NiPd₂Fe (#123) (ε_biax = -1% in the (001) plane) was studied in r²SCAN (remark: doubtful), where its avg. Fermi velocity v_F equals 3.619 10⁵ m/s.
Within r²SCAN, In₂AgSb (#38) (using the In₂AuSb cell parameters) is found to have an avg. Fermi velocity v_F of 8.951 10⁵ m/s.
Within HSE06, ScBi (#221) (remark: doubtful) is found to have an avg. Fermi velocity v_F of 3.938 10⁵ m/s.
TiIr (Pm-3m) (at 4 GPa) was studied in r²SCAN+rVV10 (remark: doubtful), where its avg. Fermi velocity v_F equals 2.971 10⁵ m/s.
Within r²SCAN, Pr₂ZnSi (#123) is found to have an avg. Fermi velocity v_F of 2.086 10⁵ m/s, a spin polarization P close to the Fermi level of 58.00 % and a highest spin magnetic moment among all atomic sites of 2.296 μ_B.
Within PBEsol, FeCoPtNi (Pmmm) (+0.5% biaxial strain in the (001) plane) (remark: doubtful) is found to have an avg. Fermi velocity v_F of 3.575 10⁵ m/s.
AuSnBi (#107) was studied in r²SCAN+SOC (remark: doubtful), where its avg. Fermi velocity v_F equals 8.043 10⁵ m/s.
CdSc₂Zr (#123) was studied in HSE06 (remark: doubtful), where its avg. Fermi velocity v_F equals 3.889 10⁵ m/s.
TiSn (#194) was studied in r²SCAN (remark: doubtful), where its avg. Fermi velocity v_F equals 2.515 10⁵ m/s.
Within PBEsol, HfAuCuIn (F-43m) (remark: doubtful) is found to have an avg. Fermi velocity v_F of 6.986 10⁵ m/s.
Within r²SCAN+rVV10, HfN (#194) (-2.25% [0001] uniaxial strain) (remark: doubtful) is found to have an avg. Fermi velocity v_F of 5.238 10⁵ m/s.
RuIr (#164) ((0001)-plane biaxial strain: -3%, cell clamped out of plane) was studied in vdW-DF, where its avg. Fermi velocity v_F equals 5.122 10⁵ m/s, its energy relative to the unstrained structure equals 60.83 meV per atom and its average of the two in-plane principal stresses (tension taken as positive) equals -24.34 GPa.
Within PBEsol, Au₂CdZn (#123) (relaxed from Cmmm) (remark: doubtful) is found to have an avg. Fermi velocity v_F of 14.02 10⁵ m/s and an energy difference ΔE with respect to the P4/mmm phase of 45.76 meV per atom.
BaLa₂Ir (#166) (ε_biax = +1% in the (0001) plane) was studied in AM05 (remark: doubtful), where its avg. Fermi velocity v_F equals 2.908 10⁵ m/s.
Within WC, V₂Cu (#69) ((001)-plane biaxial strain: +2.4%, cell clamped out of plane) is found to have an avg. Fermi velocity v_F of 3.190 10⁵ m/s, an energy relative to the unstrained structure of 17.33 meV per atom and an average of the two in-plane principal stresses (tension taken as positive) of 8.520 GPa.
Within LAK, AgCu (#123) (+2% [100] uniaxial strain, lateral dimensions fixed) (remark: doubtful) is found to have an avg. Fermi velocity v_F of 12.56 10⁵ m/s.
Within PBEsol, Heusler FeCo₂Ge (ε_biax = -3% in the (110) plane) is found to have an avg. Fermi velocity v_F of 2.327 10⁵ m/s, a spin polarization P close to the Fermi level of -64.33 %, a highest spin magnetic moment among all atomic sites of 2.715 μ_B, an energy relative to the unstrained structure of 26.24 meV per atom and an average of the two in-plane principal stresses (tension taken as positive) of -12.69 GPa.
Within LDA (VWN), PtCu₃ (#221) (remark: doubtful) is found to have an avg. Fermi velocity v_F of 5.053 10⁵ m/s.
B2 CoGa (#221) (+3.6% [001] uniaxial strain) was studied in r²SCAN-L, where its avg. Fermi velocity v_F equals 2.965 10⁵ m/s, its energy relative to the unstrained structure equals 2.799 meV per atom and its uniaxial stress σ (positive in tension) equals 1.505 GPa.
Within vdW-DF2, Ti3Sn (Pm-3m) (remark: doubtful) is found to have an avg. Fermi velocity v_F of 1.692 10⁵ m/s.
Within HSE06, Mo₂GaC (#187) is found to have an avg. Fermi velocity v_F of 5.257 10⁵ m/s.
WC (#194) was studied in MS1 (remark: doubtful), where its avg. Fermi velocity v_F equals 3.736 10⁵ m/s.
Within r²SCAN, AuPbBi (#216) (remark: doubtful: the k-mesh, or the interpolation on it, may be too coarse) is found to have an avg. Fermi velocity v_F of 8.009 10⁵ m/s.
TaCu2 (Immm) was studied in r²SCAN, where its avg. Fermi velocity v_F equals 5.638 10⁵ m/s.